{"compound": "ferroelectric strontium bismuth tantalum oxide", "system": "Ba_{Sr} center", "method": "r2SCAN", "remark": "this charge state isn't settled", "nearest-neighbour Ba–O distance, charge state +1 [Å]": 2.64, "off-centre displacement of the Ba atom at charge +1 [Å]": 0.04}